compound; symmetry; system; functional; remark; result
KBiTe2; R-3m; -; HSE; -; V/N 37.1 A^3/atom
Zr2Se3Te; Cm; 2D sheet, thickness 1 layer; r²SCAN+D3(BJ); -; E_form -1.35 eV/atom
Ba2SrMnS4O2; I4/mmm; -; r²SCAN; -; "density of electronic states g(E) within roughly 0.4 eV on either side of the Fermi level 0.598 states/eV per atom; spin polarization near the Fermi level 50.46 %; maximum local spin moment 2.010 μB"
Sr2Pd4Zn5; Fmmm; Cd_Zn defect (site 3 of 3), 1-in-15 replacement; r²SCAN+rVV10; -; substitution energy E_sub 0.38 eV
rock-salt plutonium monobismuthide; -; (110) face, slab thickness = 13.4 Å; GGA-PBEsol; not the ground state; surface energy γ 1.00 J/m2
SrCa2N2; P-3m1; (11-20) surface, 5.9 Å film; r²SCAN+rVV10; -; surface energy γ 1.33 J/m2
Sr4PbSe5; I4/m; (100) face, slab thickness = 9.8 Å; GGA-PBEsol; -; surface energy γ 0.50 J/m2
Zr2Ti3Ni2; C2/m; (110) surface, 14.3 Å film; DFT-LDA; doubtful: it includes the strain energy of another functional's geometry; surface energy γ 2.55 J/m2
NbFeNi2; I4/mmm; (100) face, slab thickness = 7.2 Å; HSEsol; doubtful: it includes the strain energy of another functional's geometry; surface energy γ 2.60 J/m2
Mg3PtPd; -; (001) thin film, approximately 9 Å in thickness, {110}-oriented with respect to the parent tetragonal axes; HSE; -; E_vac − EF 4.10 eV
Ni5AsTe2; I4/mmm; 2D sheet, thickness 1 layer; rVV10; -; energy of cleavage 0.58 J/m2
litharge (lead monoxide); -; As_Pb defect, 1-in-16 replacement; HSE; doubtful: it includes the strain energy of another functional's geometry; substitution energy E_sub 1.39 eV